MnPt$_{4}$ (I4/m, tetragonal) by DFT-r2SCAN => cell volume per atom 15.1 Å³ per atom